Calculations on Cu2AuAl in Fm-3m (at 5 GPa) with PET-OMat-S (machine-learned potential) yield an atomic volume of 13.6 Å3/atom.
With DFT (PBE), we obtain for a two-dimensional (2D) nanosheet of antimony trisulfide (uniaxially strained by +4.8% along a shortest lattice vector, transverse dimensions unchanged) a calculated smallest direct gap of 0.969 eV.